We ran r²SCAN on a boron substitutional on carbon (B_C) (site 2 of 2) in monoclinic C3 N4 Ti8 (C2/m) (substituted fraction x = 1/6) and found that its substitution energy is 1.1 eV.